Calculated properties

[r2SCAN+U+rVV10] NaFe2Cl8 (C2/m): average net Bader charge per Na atom = 0.88 e, average net Bader charge per Fe atom = 1.59 e, average net Bader charge per Cl atom = -0.51 e
[r2SCAN meta-GGA] monoclinic YAg3Ga3 (No. 11): distance between the nearest silver and gallium atoms = 2.62 Å, Ga–Ga nearest-neighbor distance = 2.72 Å, Ag–Ag nearest-neighbor distance = 2.82 Å, distance between the nearest yttrium and gallium atoms = 3.02 Å
[r2SCAN meta-GGA] orthorhombic Y2PdSi3 (No. 69): 4d-projected electron count per Y site in the occupied bands = 2.1, occupied Y 4d band center relative to the Fermi level = -2.61 eV, 4d-projected electron count per Pd site in the occupied bands = 9.3, occupied Pd 4d band center relative to the Fermi level = -4.09 eV, 3p-projected electron count per Si site in the occupied bands = 3.0, occupied Si 3p band center relative to the Fermi level = -3.58 eV
[r2SCAN meta-GGA] monoclinic La3Co2In3 (No. 12): principal EFG component V_zz at the Co site = 9.85 ×10²¹ V/m², η_Q(Co) = 0.14, unsigned quadrupole coupling constant (QCC) of Co = 100 MHz, highest Co NQR frequency = 21.4 MHz
[r2SCAN meta-GGA] VS (P-6m2): distance between the nearest vanadium and sulfur atoms = 2.39 Å
[HSE06 hybrid DFT] triclinic Li4Mn3Sb(PO4)4 (No. 1): calculated band gap = 2.25 eV
[r2SCAN meta-GGA] LaAsS3 (Pna21): C44 = 15.7 GPa, C55 = 21.5 GPa, C66 = 32.4 GPa
[HSE06 hybrid DFT] Lu2CI2 (P-3m1): calculated minimum direct band gap = 1.79 eV, calculated E_gap with SO coupling = 0.74 eV, calculated smallest same-k valence-to-conduction gap with SOC = 1.72 eV